tetragonal beryllium copper chloride BeCu2Cl4 (space group I-42m)
functional: DFT (PBEsol)
lowest Γ-point phonon frequency excluding acoustic modes (imaginary reported as negative): 62.56 cm⁻¹
⟨ε∞⟩: 3.872
static refractive index n(0) averaged over directions: 1.968
birefringence Δn (ne − no): -0.023

rhombohedral CrMo4 intermetallic (space group R-3m)
functional: WC
mean density of states in a window of roughly ±0.2 eV centred on EF: 0.692 states/eV per atom

tetragonal InRu3SiGe (space group I4/mmm)
functional: DFT-LDA
mean density of states in a window of roughly ±0.4 eV centred on EF: 0.495 states/eV per atom

orthorhombic cadmium lead telluride Cd3PbTe4 (space group Pmm2), with the lattice vectors of Cd3HgTe4
functional: r2SCAN meta-GGA
remark: without LO-TO splitting
highest-frequency Γ mode without LO–TO splitting: 165 cm⁻¹